Computed values

Task: estimate the r²SCAN+rVV10 result for a surface Ru atom (bonded to H and 9 Ru, and to Si of the adsorbate; 0.1 Å above the adsorbate-free surface's top heavy atom) beside reacted SiH2 (split into SiH (on Ru) and H (on Ru)) on Ru(0001) (clean surface) (at a coverage of 0.99/nm²) (remark: other products may be lower).
Answer: bond length Ru-H 1.81 Å, shortest bond length Ru-Ru 2.62 Å, longest bond length Ru-Ru 2.83 Å and bond length Ru-Si (to the adsorbate) 2.37 Å